{"formula": "InBN2", "sg": "P-4m2, No. 115", "case": "+1% uniaxial strain along [110]", "xc": "LDA", "remark": "without LO-TO splitting", "top zone-centre optical mode [cm^-1]": 893}